Computed values

r2SCAN predicts that tetragonal Y4RuRh (I41/amd) has an Y 4d projected DOS at the Fermi level (states/eV per Y atom) of 0.64, a Ru 4d projected DOS at the Fermi level (states/eV per Ru atom) of 0.20 and a Rh 4d projected DOS at the Fermi level (states/eV per Rh atom) of 0.095.